reaction TiHCpCl2* → TiCpCl2* + H* on Al-terminated γ-TiAl(110); rev-vdW-DF2 (remark: this method missed its lab check; no saddle was found on the path); barrier along the proposed path, relative to the adsorbed reactant: 0.01 eV
*AlHBr → *AlH + *Br over Mo(110); r2SCAN+rVV10//rev-vdW-DF2 (remark: the same calculation in rev-vdW-DF2 missed its lab check; a bond is so stretched that an adsorbate may be little more than its pieces; no saddle, as the path falls straight to the products); barrier along the proposed path, relative to the adsorbed reactant: 0.06 eV